{"compound": "KYTi2O6", "space_group": "P4/mmm", "method": "GGA-PBE", "lattice constant a [Å]": 3.901, "c-axis length [Å]": 7.768, "ρ [g cm⁻³]": 4.492, "mean nearest-neighbour (NN) spacing [Å]": 2.096, "shortest bond length from Ti to its first coordination sphere [Å]": 1.935, "d_max from Ti to its first coordination shell [Å]": 1.966}
{"compound": "ordered Sn0.5Si0.5O2", "space_group": "P2, no. 3", "system": "-1.6% (100) biaxial strain", "method": "GGA-PBEsol", "lattice constant a [Å]": 5.788, "lattice constant b [Å]": 5.192, "c-axis length [Å]": 8.261, "ρ [g cm⁻³]": 4.266, "mean nearest-neighbour (NN) spacing [Å]": 1.725, "shortest bond length from Si to its first coordination sphere [Å]": 1.635}
{"compound": "Pb7S4Se3", "space_group": "R-3m, no. 166", "system": "+1.5% uniaxial strain parallel to [0001]", "method": "GGA-PBE", "lattice constant a [Å]": 4.290, "c-axis length [Å]": 75.04, "ρ [g cm⁻³]": 7.564, "mean nearest-neighbour (NN) spacing [Å]": 3.042, "shortest bond length from S to its first coordination sphere [Å]": 3.019, "d_max from S to its first coordination shell [Å]": 3.023}
{"compound": "Ge11Si", "space_group": "Cm", "method": "GGA-PBEsol", "lattice constant a [Å]": 17.39, "lattice constant b [Å]": 4.013, "c-axis length [Å]": 8.025, "ρ [g cm⁻³]": 5.040, "mean nearest-neighbour (NN) spacing [Å]": 2.442, "cell angle beta (conventional cell) [degrees]": 103.3}